Computed values

When WCl5 adsorbed on a full inhibitor layer of (dimethylamino)trimethylsilane (bound by SiMe3(NMe2) + H* → SiC3H9* + C2H7N; 2.8 per nm²) on amorphous SiO₂ with 4.1 OH per 100 Å² of surface (1.45 nm² cell, gas at 10 Pa) is calculated with transition-state theory on r²SCAN+rVV10 (remark: not checked against measurements; one patch of a glass that a learned potential made; the slab has a lower form; with estimated vibrations), the lg θ_eq for molecular adsorption at 400 °C, with no reactions considered is -9.5.

When (ethylcyclopentadienyl)(pyrrolyl)ruthenium adsorbed on a full inhibitor layer of acetic acid (bound by AcOH → C2H3O2* + ½ H2; 7.6 per nm²) on bare Ru(0001) (1.57 nm² cell, gas at 10 Pa) is calculated with transition-state theory on r²SCAN+rVV10 (remark: not checked against measurements; with estimated vibrations), the lg θ_eq for molecular adsorption at 250 °C, with no reactions considered is -9.6.

When acetylacetone (enol) adsorbed on a-Si₃N₄ slab terminated by NH₂ (4.3 nm⁻²) and NH (4.3 nm⁻²) (1.16 nm² cell, gas at 10 Pa) is calculated with transition-state theory on ωB97M-V//r²SCAN+rVV10 (remark: not checked against measurements; one patch of a glass that a learned potential made; the slab has a lower form), the lg θ_eq for molecular adsorption at 250 °C, with no reactions considered is -6.8.

When bis(ethylcyclopentadienyl)ruthenium adsorbed on a full inhibitor layer of acetic acid (bound by AcOH → C2H3O2* + ½ H2; 6.7 per nm²), less one molecule per cell, on bare Cu(111) (1.48 nm² cell, gas at 10 Pa) is calculated with transition-state theory on rev-vdW-DF2//r²SCAN+rVV10 (remark: not checked against measurements; with estimated vibrations), the lg θ_eq for molecular adsorption at 250 °C, with no reactions considered is -9.5.

When acetic acid adsorbed on amorphous Al₂O₃ with 7.2 OH per 100 Å² of surface (1.11 nm² cell, gas at 10 Pa) is calculated with transition-state theory on r²SCAN+rVV10 (remark: not checked against measurements; includes a surface proton's move; one patch of a glass that a learned potential made; the slab has a lower form), the lg θ_eq for molecular adsorption at 250 °C, with no reactions considered is -0.3.

We ran transition-state theory on r²SCAN+rVV10 on ethanol adsorbed on TiN(111), with a full layer of O in the places of the next N, and H on one O in three (0.93 nm² cell, gas at 10 Pa) (remark: not checked against measurements) and found that its lg θ_eq for molecular adsorption at 250 °C, with no reactions considered is -5.5.

When HfI4 adsorbed on a full inhibitor layer of ethanol (bound by EtOH + OH* → C2H5O* + H2O; 5.9 per nm²), less one molecule per cell, on amorphous HfO₂ with 6.7 OH per 100 Å² of surface (1.19 nm² cell, gas at 10 Pa) is calculated with transition-state theory on r²SCAN+rVV10 (remark: not checked against measurements; one patch of a glass that a learned potential made; with estimated vibrations), the lg θ_eq for molecular adsorption at 250 °C, with no reactions considered is -7.6.

When MoCl5 adsorbed on a full inhibitor layer of benzotriazole (bound by benzotriazole → C6H5N3*; 2.0 per nm²) on pristine Mo(110) (1.54 nm² cell, gas at 10 Pa) is calculated with transition-state theory on rev-vdW-DF2//r²SCAN+rVV10 (remark: not checked against measurements; the inhibitors move aside, over an unknown barrier; with estimated vibrations), the lg θ_eq for molecular adsorption at 400 °C, with no reactions considered is 0.0.

We ran transition-state theory on rev-vdW-DF2//r²SCAN+rVV10 on tricarbonyl(trimethylenemethane)ruthenium adsorbed on a full inhibitor layer of butylphosphonic acid (bound by BuPO3H2 + OH* → PC4H10O3* + H2O; 3.4 per nm²), less one molecule per cell, on amorphous TiO₂ with 4.1 OH per 100 Å² of surface (1.46 nm² cell, gas at 10 Pa) (remark: not checked against measurements; a better pose may have been missed; one patch of a glass that a learned potential made; the reference layer relaxed to a lower form; with estimated vibrations) and found that its lg θ_eq for molecular adsorption at 250 °C, with no reactions considered is -9.9.

We ran transition-state theory on optB88-vdW//r²SCAN+rVV10 on bis(ethylcyclopentadienyl)ruthenium adsorbed on a full inhibitor layer of 3-hexyne (bound by hexyne → C6H9* + ½ H2; 3.4 per nm²) on bare W(110) (1.48 nm² cell, gas at 10 Pa) (remark: not checked against measurements; with estimated vibrations) and found that its lg θ_eq for molecular adsorption at 250 °C, with no reactions considered is -5.9.